4H-SiC in P63mc, vacancy of C next to a vacancy of C, 4H polytype, charge +1, spin 1/2, on the hexagonal site of C and the quasi-cubic site of C, about Cs symmetry, nucleus: Si with 4 C at 1.88 to 1.92 Å, 3.09 Å from the atom with the most spin, mean of 2 alike by PBEsol on HSE06 geometries (remark: the isotropic part lacks core polarization) -> A_iso(²⁹Si) -8.71 MHz, anisotropic ²⁹Si hyperfine constant b (A∥ = a + 2b) -0.98 MHz
alpha-quartz SiO2 in P3221, vanadium (V, which isn't a vacancy) on Si's site, charge -1, spin 1, about C2 symmetry, nucleus: Si with 4 O at 1.58 to 1.63 Å, 3.16 Å from the atom with the most spin, mean of 2 alike, the lower in isotropic coupling's size of 2 such by r2SCAN on HSE06 geometries (remark: the isotropic part lacks core polarization) -> A_iso(²⁹Si) -6.87 MHz, anisotropic ²⁹Si hyperfine constant b (A∥ = a + 2b) -0.75 MHz
Si (silicon), Zn substitutional paired with C in an interstitial position, charge -1, spin 1/2, about C2v symmetry, nucleus: Si with 4 Si at 2.33 to 2.36 Å, 3.19 Å from the atom with the most spin, mean of 4 alike by r2SCAN on HSE06 geometries (remark: a lower, rearranged state exists; the isotropic part lacks core polarization) -> A_iso(²⁹Si) -38.6 MHz, anisotropic ²⁹Si hyperfine constant b (A∥ = a + 2b) -3.26 MHz
β-Si3N4 in P63/m, O on N's site next to P on Si's site, charge -1, spin 1/2, on the N site with 3 Si at a mean 1.73 Å, about C1 symmetry, nucleus: Si with 4 N at 1.73 to 1.76 Å, 2.99 Å from the atom with the most spin by r2SCAN on HSE06 geometries (remark: this charge is never the stable one; the isotropic part lacks core polarization) -> A_iso(²⁹Si) -36.7 MHz, anisotropic ²⁹Si hyperfine constant b (A∥ = a + 2b) -1.65 MHz